formula  symmetry  system  functional  remark  result
orthorhombic CuBa2O3  No. 71  substitutional Ti on the Ba site, site fraction 1/10  PBEsol  doubtful: two programs disagree under PBEsol  density of states within about 0.4 eV of the Fermi level 0.206 states/eV per atom; net spin moment of the cell 1.001 μB; largest spin moment on one atom 0.400 μB
MgLa2Sn8  P4/mmm  -  PBEsol  -  density of states within about 0.4 eV of the Fermi level 0.539 states/eV per atom
rhombohedral BiY2Te  No. 166  substitutional Se on the Te site, site fraction 1/7  HSE06  -  density of states within about 0.4 eV of the Fermi level 0.360 states/eV per atom
Hf6C5  R-3m  Nb substituting for Hf (site 2 of 3), 1 in 18  rMS-RPBEl  doubtful: it includes the strain energy of another functional's geometry  substitution energy 0.72 eV
tetragonal AlCuPt2  No. 123  substitutional Sn on the Cu site, site fraction 1/8  optB88-vdW  -  density of states within about 0.4 eV of the Fermi level 0.233 states/eV per atom
Fe4PdNi5  Pmmm  (110) surface, 4.1 Å film  HSE03  doubtful: it includes the strain energy of another functional's geometry  surface energy 1.79 J/m2
rhombohedral ordered Cs0.8K0.2H  No. 166  -  r2SCAN  doubtful  mean electron mass 0.50 m_e
monoclinic CoSc4Sb  No. 15  -  PBEsol  -  volume 21.0 Å³/atom
orthorhombic Cd2MgSe3(010) surface  No. 44  film 19.2 angstroms in thickness  PET-OMat-S (machine-learned potential)  -  surface energy 0.28 J/m2
hexagonal CoZr3Hf3Sb2  No. 189  neutral missing Sb atom, 27-site supercell, all Δμ = 0 relative to the elemental phases  r2SCAN  -  defect formation energy 4.42 eV
orthorhombic MgPt7Ge2Bi2  No. 69  substitutional Ga on the Ge site, site fraction 1/4  HSE06  -  substitution energy 0.25 eV
NiPt2Y3  -  thin film exposing the (110) face, approx. thickness: 12 Å, orientation: {110} (parent cubic basis), substitution: Au for outermost Pt  HSE03  doubtful  work function 3.17 eV
monoclinic MoV6(100) surface  No. 12  film 4.4 angstroms in thickness  r2SCAN+SOC  -  density of states within about 0.2 eV of the Fermi level 1.153 states/eV per atom
SiAsS  -  neutral As antisite on the S site in a sheet, 36-atom simulation cell  PBEsol  -  net spin moment of the cell 1 μB; largest spin moment on one atom 0.266 μB
RuTa  -  thin film exposing the (010) face, thickness of about 10 Å, with substitution of the outermost Ru by Ni  r2SCAN  -  calculated band gap 0.00 eV
tetragonal Al4PtSi  No. 123  neutral missing Si atom, 24-site supercell, all Δμ = 0 relative to the elemental phases  optB88-vdW  doubtful: it includes the strain energy of another functional's geometry  defect formation energy 0.53 eV
monoclinic ordered Hf0.2Ti0.8C  No. 12  neutral missing C atom (next to 2 Hf and 4 Ti), 30-atom simulation cell  PBEsol  -  density of states within about 0.4 eV of the Fermi level 0.204 states/eV per atom
Cs2RbScF6  -  (110) film, about 13 Å thick (on the ordered crystal's own axes), with H for the outermost F  r2SCAN  -  calculated band gap 3.69 eV
trigonal SnVS2Se2  No. 164  substitutional Ga on the vanadium site, site fraction 1/4  r2SCAN  doubtful: it includes the strain energy of another functional's geometry  substitution energy 1.67 eV
monoclinic ordered Hf0.5Ti0.5Ge2(110) surface  No. 12  film 5.9 angstroms in thickness  optB88-vdW  -  work function 4.13 eV
monoclinic Cu8Ba4TeSe7  No. 6  -  MACE-MPA-0 (machine-learned potential)  -  shear modulus (Hill average) 22.34 GPa; Young's modulus (Hill average) 58.52 GPa; highest zone-centre vibration of the computed cell 177.4 cm⁻¹; energy of mixing from BaCu2Te2 and BaCu2Se2 in the Pnma structure 11.29 meV/atom; Poisson's ratio (Hill average) 0.310; longitudinal speed of sound in a polycrystal 3.595 km/s
orthorhombic CdCuCsSe2  No. 67  -  vdW-DF2  -  volume 33.5 Å³/atom
trigonal TiLiRb2Cl6  No. 164  neutral native Ti interstitial, 30-site supercell, all Δμ = 0 relative to the elemental phases  MACE-MPA-0+D3(BJ) (machine-learned potential)  -  defect formation energy 1.68 eV
orthorhombic PdSc(001) surface  No. 63  film 8.9 angstroms in thickness  MS-PBEl  -  work function 3.73 eV
rhombohedral InAsF6(11-20) surface  No. 148  film 7.6 angstroms in thickness  HSE06  -  ionization energy 8.75 eV
hexagonal Laves phase V2Zr(10-10) surface  -  film 13.4 angstroms in thickness  r2SCAN  -  mean distance to the nearest neighbour 2.646 Å; distance between the film's outermost nuclei 12.03 Å; shortest distance between two atoms 2.407 Å
TaSiC2  R3m  neutral C vacancy (site 6 of 8), 48-atom cell, from the pure elements  HSE06  doubtful: it includes the strain energy of another functional's geometry  defect formation energy 0.80 eV
orthorhombic ordered WGe0.5Si1.5(010) surface  No. 71  film 11.9 angstroms in thickness  PBEsol  -  density of states within about 0.2 eV of the Fermi level 0.536 states/eV per atom
ordered GaP0.5As0.5  -  thin film exposing the (010) face, thickness ≈ 14 Å, indexed as {11-20} in the underlying hexagonal cell, Sb substituted for the outermost As  LDA  -  calculated band gap 0.55 eV
monoclinic Sn2Zn2Sr(100) surface  No. 11  film 18.7 angstroms in thickness  MS0  doubtful: it includes the strain energy of another functional's geometry  surface energy 0.65 J/m2
monoclinic Sn3V2Se10  No. 12  two-dimensional crystal, layer count 1  LDA  -  net moment 0.11 μB/atom
tetragonal AlBAs2  No. 115  substitutional P on the As site (next to 2 Al and 2 B), site fraction 1/16  PBEsol+D3(BJ)  doubtful: it includes the strain energy of another functional's geometry  substitution energy -0.42 eV